Calculated properties

[DFT (r2SCAN)] nickel monoaluminide (NiAl) [Pm3̄m], pair of substitutional Si on the Al site and off-centre substitutional O on the Ni site, CsCl-type, supercell with 108 lattice sites, 3.29 Å apart after relaxation, sites 2.48 Å apart in the perfect lattice, no host neighbours in common, O next to 4 Al and 1 Ni atoms: d_min(O-Al) = 1.96 angstrom, distance of the oxygen atom from its nominal lattice position = 1.16 angstrom